crystal  space group  theory  remark  highest Γ-point phonon frequency [1/cm]
Na₃AsSe₄  P-42₁c, #114  PET-MAD-S 1.6+D3(BJ) (machine-learned potential)  without LO-TO splitting  301
ZrSnS₄  P2/m, #10  PET-OMat-S+D3(BJ) (machine-learned potential)  without LO-TO splitting  332
Ca4CTeI2  C2/m  PBE  without LO-TO splitting  425
Hf₂ZrS₆  C2/m, #12  PBE+D3(BJ)  without LO-TO splitting  329